1. hexagonal barium strontium manganese oxide BaSrMn₂O₆ [P6̄m2]: MACE-MPA-0+D3(BJ) (machine-learned potential) (remark: not the ground state; doubtful: the cell and its end members may not have kept one structure) energy of mixing from BaMnO3 and SrMnO3 in the P63/mmc structure 15.01 meV/atom